First-principles data

r2SCAN meta-GGA run on ordered Zr0.25Ti0.75Si (space group No. 36), Va_Zr (q = 0) defect, 32-atom cell, from the pure elements finished: energy of formation = 3.6 eV
optB88-vdW run on RbAu4In6 (space group No. 187), Au_In (q = 0) defect (4-fold site), 33-atom cell, from the pure elements (remark: doubtful: it includes the strain energy of another functional's geometry) finished: energy of formation = 0.2 eV